First-principles data

monoclinic hafnium dioxide, nearest-neighbor Si(Hf)–N(O) pair, charge-state-specific ground-state geometry / DD-r2SCAN (remark: not checked against measurements) / V_rel (q = -1, EF = VBM) 4.5 Å3 / relaxation volume of the defect with charge -1, electron chemical potential at the CBM 3.3 Å3 / rate of change of the formation energy with equibiaxial tensile strain in (001), charge -1, Fermi level at the top of the valence band 91 meV/% / slope of defect formation energy vs. tensile strain, uniaxial stress along [100], charge -1, Fermi level at the valence band edge -29 meV/%
monoclinic zirconium oxide, point defect C(O), charge-state-specific ground-state geometry / r2SCAN (remark: not checked against measurements) / V_rel (q = +3, EF = VBM) -3.2 Å3 / relaxation volume of the defect with charge +3, electron chemical potential at the CBM -2.8 Å3
beta-gallia (C2/m), nearest-neighbor H(i)–C(O) pair, charge-state-specific ground-state geometry / HSE06 (remark: not checked against measurements) / V_rel (q = +1, EF = VBM) 8.6 Å3 / relaxation volume of the defect with charge +1, electron chemical potential at the CBM 16.0 Å3 / rate of change of the formation energy with equibiaxial tensile strain in (001), charge +1, Fermi level at the top of the valence band -284 meV/% / slope of defect formation energy vs. tensile strain, uniaxial stress along [100], charge +1, Fermi level at the valence band edge -118 meV/%
rocksalt tantalum(IV) carbide, point defect Cd(Ta) / RPBE (remark: not checked against measurements) / relaxation volume ΔV_rel 4.8 Å3 / strain derivative of the formation energy under tensile biaxial strain in the (001) plane -152 meV/% / strain derivative of the defect formation energy under uniaxial tension along [100] -65 meV/%
zincblende gallium monoarsenide (F-43m), point defect P(Ga), charge-state-specific ground-state geometry / r2SCAN (remark: the same atoms are lower as another defect) / relaxation volume of the defect with charge 0 0.2 Å3 / rate of change of formation energy with (001) in-plane biaxial tensile strain at charge 0 -1 meV/% / strain sensitivity of the defect formation energy under [110] uniaxial tensile stress, signed minimum over orientations (q = 0) -28 meV/% / dE_f/dε for uniaxial stress ∥ [110] (ε > 0 in tension, q = 0, max. over orientations) 26 meV/%
wurtzite gallium mononitride, nearest-neighbor H(i)–As(N) pair, charge-state-specific ground-state geometry / r2SCAN (remark: not checked against measurements) / V_rel (q = -1, EF = VBM) 21.1 Å3 / relaxation volume of the defect with charge -1, electron chemical potential at the CBM 15.4 Å3 / rate of change of the formation energy with equibiaxial tensile strain in (001), charge -1, Fermi level at the top of the valence band -330 meV/% / dE_f/dε for uniaxial stress ∥ [100] (ε > 0 in tension, q = -1, EF = E_VBM, min. over orientations) -113 meV/% / max. dE_f/dε over orientations (uniaxial stress ∥ [100], tensile ε > 0, q = -1, EF = E_VBM) -111 meV/%
ZrSiO4 (I41/amd), Y on Zr's site, in its lowest form at each charge / DD-r2SCAN (remark: not checked against measurements) / V_rel (q = -1, EF = VBM) 8.4 Å3 / relaxation volume of the defect with charge -1, electron chemical potential at the CBM 4.1 Å3 / rate of change of the formation energy with equibiaxial tensile strain in (001), charge -1, Fermi level at the top of the valence band -160 meV/% / slope of defect formation energy vs. tensile strain, uniaxial stress along [100], charge -1, Fermi level at the valence band edge -76 meV/%
L12 scandium trialuminide (Pm-3m), point defect Ge(Al) / PBEsol (remark: not checked against measurements) / relaxation volume ΔV_rel -0.8 Å3 / lower bound over defect orientations of the formation energy change per unit tensile biaxial strain in the (001) plane 1 meV/% / upper bound over defect orientations of the formation energy change per unit tensile biaxial strain in the (001) plane 21 meV/% / dE_f/dε for uniaxial stress ∥ [100] (ε > 0 in tension, min. over orientations) -8 meV/% / strain derivative of the defect formation energy for uniaxial stress along [100] (tensile strain positive), maximum over defect orientations 9 meV/%
wurtzite AlN (P63mc), Zn on Al's site next to interstitial H, in its lowest form at each charge / HSEsol (remark: not checked against measurements) / relaxation volume of the defect with charge 0 7.9 Å3 / rate of change of formation energy with (001) in-plane biaxial tensile strain at charge 0 -108 meV/% / strain coefficient of the formation energy for uniaxial stress along [100], tension positive, charge state q = 0 -38 meV/%
B20 CoSi (P213), Ru on Co's site / RPBE (remark: not checked against measurements) / relaxation volume ΔV_rel 5.7 Å3 / m_loc (solute) 0.0 μB / change in total magnetic moment due to the defect 0.0 μB / strain derivative of the formation energy under tensile biaxial strain in the (001) plane -89 meV/% / strain derivative of the defect formation energy under uniaxial tension along [100] -32 meV/%
indium gallium zinc oxide (P2/m), nearest-neighbor Si(Ga)–Li(Zn) pair, cation-ordered phase, lowest-total-energy configuration at each defect charge / HSEsol (remark: not checked against measurements) / V_rel (q = +1, EF = VBM) -1.6 Å3 / relaxation volume of the defect with charge +1, electron chemical potential at the CBM 2.1 Å3
elemental silicon-I, nearest-neighbor Cu(i)–Zn(Si) pair, charge-state-specific ground-state geometry / HSE06 / relaxation volume of the defect with charge 0 8.5 Å3 / min. slope of formation energy vs. (001) biaxial tensile strain across orientational variants of the defect, charge 0 -88 meV/% / biaxial strain coefficient of the defect formation energy ((001) plane, tensile positive), highest value over all orientations, charge state 0 -54 meV/% / strain sensitivity of the defect formation energy under [110] uniaxial tensile stress, signed minimum over orientations (q = 0) -60 meV/% / dE_f/dε for uniaxial stress ∥ [110] (ε > 0 in tension, q = 0, max. over orientations) 10 meV/%